r²SCAN+D3(BJ)-ATM predicts that AlGa3SiO8 [Cm] (remark: doubtful: it includes the strain energy of another functional's geometry) has an energy relative to the composition-weighted average of Al4SiO8 and Ga4SiO8 in their C2/m forms of -2.030 meV per atom.